Simulation summary

Task: estimate the RPBE//r²SCAN+rVV10 result for the reaction O-H* + (O)2Hf(NMe2)2* → (O)3Hf(NMe2)* + HNMe2 (later ligand exchange; following O-H* + Hf(NMe2)4 → O-Hf(NMe2)3* + HNMe2 and then O-H* + O-Hf(NMe2)3* → (O)2Hf(NMe2)2* + HNMe2; the grafted Hf is bonded to four O of the surface) on hydroxylated monoclinic HfO2(-111), with 2.3 terminal OH and 2.3 bridging OH per nm² (1.31 nm² cell) (remark: r2SCAN+rVV10 missed its lab check on barriers; may be largely strain; the path ends above the lowest product, and the step's own rise may be far lower).
Answer: overall energy barrier including desorption (largest rise from any state to a later one) 1.29 eV

Task: estimate the RPBE//r²SCAN+rVV10 result for the etch step (*C)3CH + OH(g) → (*C)3C• + H2O(g) (OH• taking H) on diamond(111) surface, 1 ML H (one per top C atom) (0.88 nm² cell) (remark: r2SCAN+rVV10 missed its lab check on barriers; no saddle was found; semilocal DFT tends to lower or remove radicals' barriers).
Answer: overall barrier including desorption (largest rise from any state to a later one) 0.06 eV

Task: estimate the r²SCAN+rVV10 result for the etch step (*P)2(*PH)GaBr → the surface without it + GaBr(g) (GaBr leaving; once the site has reacted with 1 HBr) on bare GaP(110) surface (1.25 nm² cell) (remark: not checked against measurements; a spin crossing wasn't calculated; it's only for a move to another site; the saddle may be that of another motion).
Answer: overall barrier including desorption (largest rise from any state to a later one) 3.33 eV

Task: estimate the r²SCAN+rVV10 on rescaled rev-vdW-DF2 geometries result for F migration toward the interior of molybdenum at its stepped (321) surface (the most weakly bound atom of an adsorbed layer of 10.8 F atoms/nm² (6 per cell), with the others left on the surface, from its most stable site up to 2.15 Å deep to that 2.15 to 4.3 Å deep) (remark: not checked against measurements).
Answer: overall electronic energy barrier (w/o ZPVE) 0.82 eV